formula & case & theory & remark & result \\
\hline
adsorbate-free amorphous HfO₂ & tetrakis(tert-butoxo)hafnium adsorbed, 1.19 nm² cell, gas at 10 Pa & transition-state theory on ωB97M-V//r²SCAN+rVV10 & not checked against measurements; crowded by its periodic images; one patch of a glass that a learned potential made & log10(equilibrium coverage) of the molecularly adsorbed species at 250 °C, as a fraction of sites and with reactions neglected 0.0 \\
bare W(110) & reaction HfCp2Cl2 → Hf(C5H5)2Cl* + Cl* (HfCp2Cl2 = dichlorobis(cyclopentadienyl)hafnium) at a full inhibitor layer of aniline (bound by aniline → C6H6N* + ½ H2; 2.7 per nm²), 1.48 nm² cell, gas at 10 Pa & transition-state theory on rev-vdW-DF2//r²SCAN+rVV10 & not checked against measurements; from a constrained structure, not a true saddle; the top may be a constrained point on the way into the layer; with estimated vibrations & Arrhenius E_a of the reaction from the adsorbed state at 250 °C 0.14 eV; log10 of the rate constant from the adsorbed state in s⁻¹ at 250 °C 10.7; common logarithm of the rate coefficient for the reverse process (per second) at 250 °C 11.3; log10 of the forward turnover frequency in s⁻¹ at 250 °C, neglecting the reverse reaction 3.4 \\